DFT results

DFT-PBE predicts that As substituting for S in Zn2SSe [Pmn21] (25% As) has a lattice constant a of 3.980 Å, a lattice constant b of 7.800 Å, a lattice constant c of 5.704 Å, a mean distance from the doped site to its 4 nearest neighbours of 2.430 Å and a change in volume per atom of 1.774 %.